According to HSE, carbon replacing tellurium (C(Te)) in ordered Mg₀.₇₅Cd₀.₂₅Te (space group P4̄3m, cubic) (alloy with an ordered atomic arrangement) (remark: this charge state isn't settled) has a distance from the C atom to its nearest neighbour, Mg (charge -1) of 2.17 Å, a displacement of the C atom from the lattice site (charge -1) of 0.05 Å, a distance from the C atom to its nearest neighbour, Mg (charge -2) of 2.08 Å and a displacement of the C atom from the lattice site (charge -2) of 0.14 Å.